PET-OMat-S+D3(BJ) (machine-learned potential) run on monoclinic indium(II) selenide (C2/m, monoclinic) (remark: doubtful: it relaxed to a cell whose proportions differ from the given one's by over 8%) finished: energy relative to the R3m structure = 0.06 meV/atom
DFT-PBEsol run on MgZnS2 (P-4m2) finished: energy relative to the R3m structure = -3.78 meV/atom
r2SCAN-L run on aluminium monoselenide (AlSe) (C2/m, monoclinic) (remark: doubtful: it includes the strain energy of another functional's geometry) finished: energy relative to the R3m structure = 52.01 meV/atom
RPA@r2SCAN run on GaAlN2 (P3m1, trigonal) finished: energy relative to the R3m structure = -12.40 meV/atom